Computed values

With PBE, we obtain for trigonal Zn5SnS6 (space group P3m1) (remark: doubtful: it includes the strain energy of another functional's geometry) an enthalpy of formation of -0.7 eV per atom.
Calculations on hexagonal titanium(IV) oxide (TiO2) (space group P6222) with r2SCAN yield an electron band mass of 1.20 m_e. When TiO2 (anatase, I41/amd) is measured, the electron mass is 1 m_e (smallest effective mass, slightly oxygen-deficient).
Calculations on a nanosheet of PtSSe with PBE (remark: doubtful) yield an electron affinity of 4.8 eV.
Calculations on HfZrTi2O8 (space group Pm) with CHGNet 0.3.0+D3(BJ) (machine-learned potential) yield a mean atomic volume of 12 A^3/atom.